* Ta2SiGe (P2/m): HSE06 lowest Γ-point phonon frequency excluding acoustic modes (imaginary reported as negative) -92.24 1/cm
* Tl3VSe4 (I-43m): r²SCAN lowest Γ-point phonon frequency excluding acoustic modes (imaginary reported as negative) 31.13 1/cm
* Zr2AgCu (P4/mmm): SOGGA lowest Γ-point phonon frequency excluding acoustic modes (imaginary reported as negative) 105.8 1/cm
* YCo4Ga (F-43m), [001] axis strained uniaxially by -2%: HSE06 lowest Γ-point phonon frequency excluding acoustic modes (imaginary reported as negative) 102.0 1/cm
* Mg3Ir2ZnSi2 (P3m1): PET-OMat-S (machine-learned potential) lowest Γ-point phonon frequency excluding acoustic modes (imaginary reported as negative) 81.29 1/cm
* TiNi4Cu (F-43m), on the lattice of ScNi4Cu: PBEsol lowest Γ-point phonon frequency excluding acoustic modes (imaginary reported as negative) 78.52 1/cm
* La2Fe2Al2C (C2/m), under biaxial strain of +1.6% in the (001) plane, other dimensions fixed: PBEsol lowest Γ-point phonon frequency excluding acoustic modes (imaginary reported as negative) 100.2 1/cm
* Pt2Mo-type MoNi2: PBEsol lowest Γ-point phonon frequency excluding acoustic modes (imaginary reported as negative) 161.4 1/cm
* gamma-Ca2SiO4: r²SCAN lowest Γ-point phonon frequency excluding acoustic modes (imaginary reported as negative) 76.52 1/cm, ⟨ε∞⟩ 2.822, polarization-averaged long-wavelength refractive index 1.680; vs experiment: refractive index = 1.646 (γ, single crystal, at 589 nm, middle principal value)
* TiWNbC3 (P3m1): HSE06 lowest Γ-point phonon frequency excluding acoustic modes (imaginary reported as negative) 101.7 1/cm
* wurtzite InP (P63mc), +4.5% shear strain between [11-20] and [0001]: AM05 lowest Γ-point phonon frequency excluding acoustic modes (imaginary reported as negative) 53.01 1/cm
* TiCu2Si (P4/mmm): SevenNet-l3i5 (machine-learned potential) lowest Γ-point phonon frequency excluding acoustic modes (imaginary reported as negative) 72.72 1/cm
* H (I4/mmm), pressurized to 1 GPa: HSE06+D3 (remark: doubtful: two programs disagree under rVV10) lowest Γ-point phonon frequency excluding acoustic modes (imaginary reported as negative) 245.7 1/cm
* Z phase (TaCrN): PBEsol lowest Γ-point phonon frequency excluding acoustic modes (imaginary reported as negative) 107.8 1/cm
* WIr2Ni (P4/mmm): r²SCAN lowest Γ-point phonon frequency excluding acoustic modes (imaginary reported as negative) -49.36 1/cm
* Rh2Co3Ni (C2/m), uniaxially strained by +2% along [001], zero transverse strain: SevenNet-l3i5 (machine-learned potential) lowest Γ-point phonon frequency excluding acoustic modes (imaginary reported as negative) 85.33 1/cm
* SrMg2Bi2 (I4/mmm): HSE06 lowest Γ-point phonon frequency excluding acoustic modes (imaginary reported as negative) 50.14 1/cm
* rock-salt PbTe (Fm-3m), [110] axis strained uniaxially by +1.5%: PBEsol lowest Γ-point phonon frequency excluding acoustic modes (imaginary reported as negative) 35.85 1/cm
* BaSc3Al8 (P3m1): PET-OMat-S (machine-learned potential) lowest Γ-point phonon frequency excluding acoustic modes (imaginary reported as negative) 109.2 1/cm
* In7PAs6 (R3m), pressurized to 6 GPa: PBEsol lowest Γ-point phonon frequency excluding acoustic modes (imaginary reported as negative) 22.94 1/cm
* LaIBr2 (Cmc21): HSE06+D3(BJ) lowest Γ-point phonon frequency excluding acoustic modes (imaginary reported as negative) 51.18 1/cm
* MoSi2-type Au2Al, [110] axis strained uniaxially by +0.8%: EAM (force field) lowest Γ-point phonon frequency excluding acoustic modes (imaginary reported as negative) 93.11 1/cm
* TiSi2C3 (Imm2): HSE06 lowest Γ-point phonon frequency excluding acoustic modes (imaginary reported as negative) 228.1 1/cm
* zinc-blende HgS, [001] axis strained uniaxially by -1%: PBEsol lowest Γ-point phonon frequency excluding acoustic modes (imaginary reported as negative) 173.3 1/cm